Simulation summary

| formula | space group | system | functional | remark | result |
|---|---|---|---|---|---|
| c-boron nitride | - | complex formed by a C-for-B substitution and a C-for-B substitution, net charge 0 e | r2SCAN | such values missed their lab check, which had only other elements | mean initial-state B 1s binding energy shift of 2 atoms at 2.1 Å from the defect centre, relative to the pristine crystal 0.42 eV; mean initial-state B 1s binding energy shift of 4 atoms at 2.9 Å from the defect centre, relative to the pristine crystal 0.38 eV; B 1s binding energy shift relative to defect-free bulk in the initial-state approximation (single atom 3.8 Å from the defect centre) -0.56 eV |
| cubic BAs | F-43m | As on B's site next to interstitial H, charge -1 | r2SCAN | such values missed their lab check, which had only other elements; one k-point can split like atoms by about 0.3 eV | mean initial-state B 1s binding energy shift of 2 atoms at 2.6 Å from the defect centre, relative to the pristine crystal -0.25 eV; B 1s binding energy shift relative to defect-free bulk in the initial-state approximation (single atom 2.7 Å from the defect centre) -0.21 eV; mean initial-state B 1s binding energy shift of 2 atoms at 3.6 Å from the defect centre, relative to the pristine crystal -0.24 eV; mean initial-state B 1s binding energy shift of 2 atoms at 3.7 Å from the defect centre, relative to the pristine crystal -0.25 eV; mean initial-state B 1s binding energy shift of 2 atoms at 5.9 Å from the defect centre, relative to the pristine crystal -0.35 eV |